Calculated properties

[r²SCAN ΔSCF on r²SCAN+rVV10 geometries] Si3N4(10-10) (β phase, NH2: 4.5 nm⁻², NH: 4.5 nm⁻²), C atom (bonded to 3 H and C; one of 2 alike) of intact adsorbed ZnEt2, coverage 0.76 per nm² (remark: its lab check passed, but had no case like this): C 1s binding energy (referenced to the vacuum level of the adsorbate-free surface, calibrated to one measured line) = 288.63 eV
[r²SCAN ΔSCF on r²SCAN+rVV10 geometries] amorphous SiO2 with 4.1 OH per nm², C atom (in a molecule with no bond to the surface; bonded to 3 H and Si; one of 3 alike) of intact adsorbed SiMe3F, coverage 0.69 per nm² (remark: its lab check passed, but had no case like this; one small patch, and a learned potential made the glass; the surface is metastable, as it has a lower form): C 1s binding energy (referenced to the vacuum level of the adsorbate-free surface, calibrated to one measured line) = 289.33 eV
[PBEsol ΔSCF on r²SCAN+rVV10 geometries] clean (001)-oriented monoclinic HfO2 surface, C atom (bonded to 3 H and Si, and to Hf of the surface) of intact adsorbed SiMe4, coverage 0.95 per nm² (remark: its lab check passed, but had no case like this; the surface is metastable, as it has a lower form): C 1s binding energy (referenced to the vacuum level of the adsorbate-free surface, calibrated to one measured line) = 289.59 eV
[PBEsol ΔSCF on r²SCAN+rVV10 geometries] Si(100)-(2×1):Cl with Cl–Si–Si–Cl dimers, C atom (in CH3; bonded to 3 H, and to Si of the surface) of reacted AlHMe2 (split into CH4AlCl (with Cl from the slab, on Cl) and CH3 (on Si)), coverage 0.85 per nm² (remark: its lab check passed, but had no case like this; other products may be lower): C 1s binding energy (referenced to the vacuum level of the adsorbate-free surface, calibrated to one measured line) = 289.00 eV